Formula; Method; Remark; Thermochemical reaction threshold ΔE(0 K) [eV]
gas-phase ion-pair formation e⁻ + GeH2(NMe3) → GeH2⁻ + NMe3⁺ + e⁻; B2GP-PLYP-D3(BJ)//ωB97X-D3(BJ); not checked against measurements; 7.94